{"compound": "CrTiCN", "space_group": "R3m", "system": "with +2% equibiaxial strain applied parallel to (0001)", "method": "PW91", "remark": "not the ground state", "density of states within about 0.4 eV of the Fermi level [states/eV per atom]": 0.569, "spin polarisation near the Fermi level [%]": 37.07, "largest spin moment on one atom [μB]": 1.917}
{"compound": "CdSn2Te3 (cadmium tin telluride)", "space_group": "P-3m1", "system": "neutral tellurium-on-cadmium antisite defect (Te_Cd), supercell of 24 atoms", "method": "GGA-PBE", "remark": "doubtful", "density of states within about 0.4 eV of the Fermi level [states/eV per atom]": 0.349}
{"compound": "Hf4ZrN5 (hafnium zirconium nitride)", "space_group": "I4/mmm", "system": "tin incorporated on the hafnium sublattice (Sn_Hf) (site 2 of 2), dopant: Sn, 12.5%", "method": "r2SCAN meta-GGA", "density of states within about 0.4 eV of the Fermi level [states/eV per atom]": 0.301}
{"compound": "Mn3FeRu2As3 (manganese iron ruthenium arsenide)", "space_group": "Amm2", "method": "PBE+rVV10L", "density of states within about 0.4 eV of the Fermi level [states/eV per atom]": 0.569, "spin polarisation near the Fermi level [%]": -33.62, "largest spin moment on one atom [μB]": 3.412}
{"compound": "ThOs2Si2 (thorium osmium silicide)", "space_group": "I4/mmm", "system": "cobalt incorporated on the osmium sublattice (Co_Os), 1 in every 10 substituted", "method": "GGA-PBEsol", "density of states within about 0.4 eV of the Fermi level [states/eV per atom]": 0.488}
{"compound": "HfZrC2 (hafnium zirconium carbide)", "space_group": "R-3m", "method": "r²SCAN+rVV10", "remark": "doubtful: the k-mesh, or the interpolation on it, may be too coarse", "density of states within about 0.4 eV of the Fermi level [states/eV per atom]": 0.079}
{"compound": "TiMoSe2Te2", "space_group": "P-6m2", "method": "rev-vdW-DF2", "density of states within about 0.4 eV of the Fermi level [states/eV per atom]": 0.493}
{"compound": "Ta2NbN3 (tantalum niobium nitride)", "space_group": "P-6", "system": "neutral niobium-on-tantalum antisite defect (Nb_Ta) (6-fold site), supercell of 36 atoms", "method": "GGA-PBE", "density of states within about 0.4 eV of the Fermi level [states/eV per atom]": 0.123}
{"compound": "bcc barium", "method": "optB88-vdW", "density of states within about 0.4 eV of the Fermi level [states/eV per atom]": 1.410}
{"compound": "CoPtCu6", "space_group": "P4/mmm", "system": "neutral Cu-on-Pt antisite, 32-atom cell", "method": "r2SCAN meta-GGA", "remark": "doubtful", "density of states within about 0.4 eV of the Fermi level [states/eV per atom]": 0.375, "spin polarisation near the Fermi level [%]": -26.10}
{"compound": "molybdenum mononitride (MoN)", "space_group": "P63/mmc", "method": "r2SCAN meta-GGA", "density of states within about 0.4 eV of the Fermi level [states/eV per atom]": 0.378}
{"compound": "HfTi4N5 (hafnium titanium nitride)", "space_group": "R-3m", "method": "AM05", "density of states within about 0.4 eV of the Fermi level [states/eV per atom]": 0.407}
{"compound": "Ta5In3", "space_group": "Im-3m", "method": "GGA-PBE", "density of states within about 0.4 eV of the Fermi level [states/eV per atom]": 0.974}
{"compound": "molybdenum dioxide (MoO2)", "space_group": "Fd-3m", "method": "GGA-PBEsol", "density of states within about 0.4 eV of the Fermi level [states/eV per atom]": 0.611}
{"compound": "Ag-Cu-Sn compound Ag3Cu3Sn2", "space_group": "Pmm2", "system": "gold incorporated on the silver sublattice (Au_Ag) (site 1 of 2), dopant: Au, 16.7%", "method": "GGA-PBEsol", "density of states within about 0.4 eV of the Fermi level [states/eV per atom]": 0.278}
{"compound": "trichromium silicide (Cr3Si)", "space_group": "Pm-3n", "method": "DFT-LDA", "density of states within about 0.4 eV of the Fermi level [states/eV per atom]": 0.675}
{"compound": "Si2CGe", "space_group": "P-4m2", "system": "neutral germanium-on-silicon antisite defect (Ge_Si), (001) biaxial strain ε = -1% (indexed on the ordered crystal's axes), 32 atoms per cell", "method": "DFT-LDA", "density of states within about 0.4 eV of the Fermi level [states/eV per atom]": 0.141}
{"compound": "Y-Ir-Al compound YIrAl", "space_group": "Imma", "system": "zinc incorporated on the aluminum sublattice (Zn_Al), dopant: Zn, 25%", "method": "r2SCAN meta-GGA", "density of states within about 0.4 eV of the Fermi level [states/eV per atom]": 0.564}
{"compound": "TiTaC2 (titanium tantalum carbide)", "space_group": "Pmmn", "system": "tungsten incorporated on the titanium sublattice (W_Ti), 1 in every 8 substituted", "method": "GGA-PBEsol", "density of states within about 0.4 eV of the Fermi level [states/eV per atom]": 0.298}
{"compound": "AgCuMn2Sb2", "space_group": "P-4m2", "system": "Se substituting for Sb, 1 in 8", "method": "GGA-PBEsol", "density of states within about 0.4 eV of the Fermi level [states/eV per atom]": 0.547, "spin polarisation near the Fermi level [%]": -1.33, "net spin moment of the cell [μB]": 0.763, "largest spin moment on one atom [μB]": 3.606}
{"compound": "Ti2SnN3Br", "space_group": "P4/mmm", "system": "neutral vacant nitrogen site (Va_N) (5-fold site), supercell of 28 atoms", "method": "GGA-PBEsol", "density of states within about 0.4 eV of the Fermi level [states/eV per atom]": 0.447}
{"compound": "Ag-Cu-Al compound AgCuAl3", "space_group": "P3m1", "method": "DFT-LDA", "density of states within about 0.4 eV of the Fermi level [states/eV per atom]": 0.306}
{"compound": "Ta6CN2", "space_group": "P-31m", "system": "neutral Ta vacancy, 27-atom cell", "method": "r2SCAN meta-GGA", "density of states within about 0.4 eV of the Fermi level [states/eV per atom]": 0.346}
{"compound": "BaPtSi (barium platinum silicide)", "space_group": "P213", "method": "GGA-PBE", "density of states within about 0.4 eV of the Fermi level [states/eV per atom]": 0.251}
{"compound": "NbMoSe4 (niobium molybdenum selenide)", "space_group": "Pmma", "system": "sulfur incorporated on the selenium sublattice (S_Se) (next to 1 Mo and 2 Nb), 1 in every 16 substituted", "method": "vdW-DF-cx", "remark": "doubtful: the cells may differ in a second way, such as a distortion that only some of them made, so their differences needn't come from the stated change", "density of states within about 0.4 eV of the Fermi level [states/eV per atom]": 0.454}
{"compound": "Ti3C2Si", "space_group": "P63/mmc", "method": "GGA-PBEsol", "density of states within about 0.4 eV of the Fermi level [states/eV per atom]": 0.304}
{"compound": "ZnGeCSe", "space_group": "R3m", "method": "rev-vdW-DF2", "density of states within about 0.4 eV of the Fermi level [states/eV per atom]": 0.057}
{"compound": "Ta5NbCN2", "space_group": "P1", "method": "r2SCAN meta-GGA", "density of states within about 0.4 eV of the Fermi level [states/eV per atom]": 0.297, "energy of mixing from Ta5NbN3 and Ta5NbC3 in the Cm structure [meV/atom]": -26.86}
{"compound": "BaSrNb2O6 (barium strontium niobium oxide)", "space_group": "P4/mmm", "method": "DFT-LDA", "density of states within about 0.4 eV of the Fermi level [states/eV per atom]": 0.245}
{"compound": "VPtSi (vanadium platinum silicide)", "space_group": "F-43m", "system": "aluminum incorporated on the silicon sublattice (Al_Si), dopant: Al, 12.5%", "method": "GGA-PBEsol", "density of states within about 0.4 eV of the Fermi level [states/eV per atom]": 0.778, "spin polarisation near the Fermi level [%]": 79.98, "net spin moment of the cell [μB]": 6.943, "largest spin moment on one atom [μB]": 1.122}
{"compound": "Au2AlGa3", "space_group": "Pn-3m", "method": "GGA-PBEsol", "density of states within about 0.4 eV of the Fermi level [states/eV per atom]": 0.314, "energy of mixing from AuAl2 and AuGa2 in the Fm-3m structure [meV/atom]": 12.95}
{"compound": "Cu2GeSe3", "space_group": "Cm", "method": "GGA-PBEsol", "density of states within about 0.4 eV of the Fermi level [states/eV per atom]": 0.216}